Computed values

| Crystal | Space group | System | Theory | Remark | Result |
|---|---|---|---|---|---|
| Cu3AgO2 | R-3m | Mg_Cu defect | r2SCAN with HSE06 band edges | further charges may be stable | number of unpaired electrons in the +1 charge state 0.00; number of unpaired electrons in the 0 charge state 1 |
| Bi2AsS2 | C2/m | P_S defect, Wyckoff position 4i (0.47, 0, 0.76) | r2SCAN+rVV10 with HSE06 band edges | - | acceptor level (0/-) above Ev 0.00 eV; acceptor level (0/-) below Ec 0.67 eV |
| polar orthorhombic HfO2 | Pca2_1 | V_Hf-V_O complex | DFT-HSE06 | v_Hf–v_O(-6) may not be converged; v_Hf(-4) may not be converged; v_Hf can rearrange into a lower defect | association energy (isolated defects minus complex) for n-type limit, EF = Ec -0.47 eV |
| Ca4GeN4(001) surface | P-1 | outermost layer Ca, subsurface CaN, from the bulk band edges | DFT-HSE06 | - | E_vac − E_VBM 2.86 eV |
| Ca6ZrSe8 | Fm-3m | (100) surface, ending in Se over Ca4Se2, from the bulk band edges | r2SCAN+rVV10 | - | electron affinity (EA) 3.13 eV |
| SnAu2Ho2(101) surface | P4_2/mnm | outermost layer HoAu, subsurface Sn | DFT-r2SCAN | - | surface formation energy 1.07 J/m^2 |
| CdBeSi2P4 | I-4 | O_P defect | r2SCAN with HSE06 band edges | further charges may be stable | ZPL (h⁺ capture at q = -1) 1.10 eV; dFC (hole capture, initial charge state -1) 0.55 eV; ⟨ħω⟩ (h⁺ capture, initial q = -1) 27 meV; lower-bound estimate of the Huang–Rhys parameter S for hole trapping in charge state -1 20.1; classical nonradiative hole-trapping barrier (defect charge -1 before capture) 0.14 eV; PL band maximum ħω_max for radiative capture of a VBM hole in charge state -1 0.56 eV |
| zinc-blende CdTe | - | V_Cd-H_i complex | DFT-HSE06 | - | transition level (+/-) above Ev 0.29 eV; transition level (+/-) below Ec 1.22 eV |